Calculations on Pt9Mn2Nb (P4/mmm) with r2SCAN yield a sizes of spin moments (with spin-orbit coupling, Mn) of 4.14 μB and a net spin moment (with spin-orbit coupling) of 9.90 μB per formula unit.

With r2SCAN, we obtain for Mn4Sc2Si3C3 (C2/c) a net moment of 0.00 μB per atom.

With r2SCAN, we obtain for CdTh(AsO4)2 (I-4m2) an electrons per atom (filled shells, As 4s) of 0.5, a band centre from the valence band top (filled shells, As 4s) of -7.90 eV, an electrons per atom (filled shells, As 4p) of 1.1, a band centre from the valence band top (filled shells, As 4p) of -4.17 eV, an electrons per atom (filled shells, O 2p) of 4.9 and a band centre from the valence band top (filled shells, O 2p) of -1.88 eV.

With r2SCAN, we obtain for SmSrLiS3 (C2/m) an electron mass (along b) of 0.30 m_e, an electron mass (along c) of 0.40 m_e and an electron mass (normal to the bc plane) of 1.0 m_e.

Calculations on CrHgCl3 (R-3) with r2SCAN+U+rVV10 yield a states at Fermi level with spin-orbit coupling of 0.15 per eV per atom.

With r2SCAN+rVV10, we obtain for PtPS (Pbcn) a mean Bader basin volume (Pt) of 20.8 Å³, a mean Bader basin volume (P) of 13.9 Å³ and a mean Bader basin volume (S) of 20.9 Å³.

With r2SCAN+rVV10, we obtain for C16H16O14U (P-1) a bulk modulus of 23 GPa.

Calculations on Al3RhCa2 (R-3m) with r2SCAN yield a volume of 19.6 Å³ per atom.

Calculations on Na5NiO2(CO3) (Pmm2) with r2SCAN+U yield a nearest neighbours (C–O) of 1.29 Å, a nearest neighbours (Ni–O) of 1.77 Å and a nearest neighbours (Na–O) of 2.22 Å.

With r2SCAN+U, we obtain for FeCoSr2O6 (Cmmm) a states at the Fermi level of 0.15 per eV per atom.

With r2SCAN, we obtain for Al3CuCa2 (P63/mmc) a resistivity times mean free path along worst axis of 26.0 ×10⁻¹⁶ Ω m².

With r2SCAN+U, we obtain for Li2HgNiF6 (P21/c) an energy above hull of 53 meV/atom, a density of 5.67 g/cm³ and a formation energy with spin-orbit coupling of -2.395 eV/atom.

Calculations on CaP2 (P21/c) with r2SCAN yield an energy of formation of -0.91 eV per atom.

With r2SCAN+rVV10, we obtain for C12H21CuN2Si (P-1) a field gradient Vzz (Cu) of -11.9 ×10²¹ V/m², a field gradient's asymmetry (Cu) of 0.26, a quadrupole coupling size (Cu) of 63.1 MHz, a highest NQR line (Cu) of 31.9 MHz, a field gradient Vzz (Si) of 4.07 ×10²¹ V/m² and a field gradient's asymmetry (Si) of 0.46.

With r2SCAN+rVV10, we obtain for C10H26IKN2O6 (P-1) a calculated band gap of 5.07 eV.

Calculations on VAgBr4 (C2/c) with r2SCAN+U+rVV10 yield an energy above hull of 40 meV/atom and a density of 4.98 g/cm³.